- Ta(N(CH3)2)5(ads) on Al3Ta(110) (Al termination): rev-vdW-DF2 longest Ta-N bond length in the adsorbate 2.06 Å, longest C-N bond length in the adsorbate 1.46 Å